Calculated properties

Calculations on BaSr5S2Te2Se2 (Pm) with GLLB-SC yield a hole mass (harmonic mean over directions) of 0.565 m_e.

With rigid-ion Morse (force field), we obtain for MgZnGeSi2O8 (Cm, no. 8) a transverse speed of sound in a polycrystal of 4.436 km/s and an elastic Debye temperature of 672.6 K.

With PBEsol, we obtain for P substituting for N in Co8N (Fm-3m) (1 in 4) a substitution energy of 1.23 eV.

Calculations on a neutral Zr vacancy in Zr4CoNi (I422) (24-atom cell, from the pure elements) with LDA (remark: doubtful: it includes the strain energy of another functional's geometry) yield a formation energy of 3.22 eV.

With r²SCAN, we obtain for a (010) film of Ni2SnSb (about 10 Å thick (on the ordered crystal's own axes), with In for the outermost Sn) a calculated band gap of 0.00 eV.

Calculations on Ti7AlO12 (P1, no. 1) with PBEsol (remark: doubtful) yield a volume of 9.7 Å³ per atom.

Calculations on TiGa2F8 (010) (C2/m, no. 12) (6.9 Å thick film) with r²SCAN yield a surface energy of 0.27 J/m².

Calculations on CsHg (P-1, no. 2) with rev-vdW-DF2 yield a density of states within about 0.4 eV of the Fermi level of 0.726 states/eV per atom.

With PET-MAD-S 1.6 (machine-learned potential), we obtain for Ga3BP4 (Amm2, no. 38) a bulk modulus of 89 GPa.

Calculations on V_Co^0 (14-fold site) in Fe2Co3Pt (P-3m1, no. 164) (36-atom simulation cell, with respect to the elemental phases) with r²SCAN yield a formation energy of 1.82 eV.

Calculations on La2Pd2Pb (P4/mbm, no. 127) with AM05 yield a density of states within about 0.4 eV of the Fermi level of 0.610 states/eV per atom.

With r²SCAN, we obtain for PdAu3Ag5Sn3 (P3m1) a density of states within about 0.4 eV of the Fermi level of 0.327 states/eV per atom.

With OFR2, we obtain for HfZrSn (P4/nmm, no. 129) a density of states within about 0.2 eV of the Fermi level of 0.743 states/eV per atom.

Calculations on Co_Ag in AgCu2PS4 (Pmn21, no. 31) (on 1 of 4 sublattice sites) with r²SCAN yield a substitution energy of 0.28 eV.

Calculations on ZrPbO4 (I41/a, no. 88) with PBEsol yield a formation energy of -2.16 eV per atom.

Calculations on Y2ZnAl (110) (Fm-3m, no. 225) (12.6 Å thick film) with mBEEF yield a work function of 3.75 eV.

Calculations on P_i^0 in Mo2P3 (P-6m2, no. 187) (35-atom supercell) with LDA yield a density of states within about 0.4 eV of the Fermi level of 0.359 states/eV per atom.

With PBEsol, we obtain for PdNiSn (10-10) (P-62m, no. 189) (12.2 Å thick film) a density of states within about 0.2 eV of the Fermi level of 0.470 states/eV per atom.

Calculations on Mg substituting for Na in NaInGe (F-43m) (1 in 8) with r²SCAN+SOC (remark: doubtful) yield a substitution energy of 0.46 eV.

With HSE06, we obtain for perovskite NaCoF3 (001) (10.7 Å thick film) (remark: not the ground state) an electron affinity of 2.07 eV.

With PBEsol, we obtain for CaMnOS (100) (Cmc21, no. 36) (3.7 Å thick film) (remark: not the ground state; doubtful: the cells may differ in a second way, such as a distortion that only some of them made, so their differences needn't come from the stated change) a surface energy of 0.78 J/m².

With SOGGA, we obtain for N_i^0 in MgRh2Ni (I-4m2, no. 119) (32-atom simulation cell, with respect to the elemental phases) (remark: doubtful: it includes the strain energy of another functional's geometry) a formation energy of -0.15 eV.

Calculations on MgBeHg4S6 (Cm) with r²SCAN yield a bulk modulus of 63 GPa.

With PBEsol, we obtain for Bi_Au in α-TiAu (6.25% Bi substitution) a density of states within about 0.4 eV of the Fermi level of 0.602 states/eV per atom.